Calculated properties

According to r2SCAN-D4//ωB97X-D3(BJ), the dissociative (e,2e) reaction of gas-phase SnH(NH2)3 leading to neutral Sn(NH2)3 and the H⁺ ion (remark: not checked against measurements) has a thermodynamic energy threshold E_thr at 0 K of 16.34 eV. According to B2GP-PLYP-D3(BJ)//ωB97X-D3(BJ), the gas-phase ion-pair formation e⁻ + SiClI → SiCl⁺ + I⁻ + e⁻ (remark: not checked against measurements) has a thermodynamic energy threshold E_thr at 0 K of 7.29 eV. At the PBE0-D3(BJ)//ωB97X-D3(BJ) level, the gas-phase dissociative electron attachment e⁻ + ZrF(OH)3 → ZrF(OH)2⁻ + OH (remark: not checked against measurements) shows a thermodynamic energy threshold E_thr at 0 K of 4.87 eV. According to r2SCAN-D4//ωB97X-D3(BJ), electron-impact ion-pair formation from gas-phase GeH3Br giving GeH3⁺ and Br⁻ (remark: not checked against measurements) has a thermodynamic energy threshold E_thr at 0 K of 8.31 eV. At the ωB97M-V//ωB97X-D3(BJ) level, dissociative electron capture by gaseous CF3OCF3 to give CF3OCF2⁻ and atomic fluorine (parent molecule: bis(trifluoromethyl) ether) (remark: not checked against measurements) shows a thermodynamic energy threshold E_thr at 0 K of 3.13 eV. At the ωB97M-V//ωB97X-D3(BJ) level, the gas-phase dissociative electron attachment e⁻ + Li(Me-amd) → Li⁻ + Me-amd (Me-amd: N,N'-dimethylacetamidinato) (remark: not checked against measurements) shows a thermodynamic energy threshold E_thr at 0 K of 3.33 eV. At the B2GP-PLYP-D3(BJ)//ωB97X-D3(BJ) level, electron-impact ion-pair formation from gas-phase Sb(CF3)Cl2 giving Sb(CF3)Cl⁺ and Cl⁻ (remark: not checked against measurements) shows a thermodynamic energy threshold E_thr at 0 K of 8.51 eV. According to ωB97M-V//ωB97X-D3(BJ), the gas-phase dissociative ionization e⁻ + HNsBu2 → CH3CH2CHNHCH(CH3)CH2CH3 + CH3⁺ + 2 e⁻ (parent molecule: di-sec-butylamine) has a thermodynamic energy threshold E_thr at 0 K of 13.15 eV.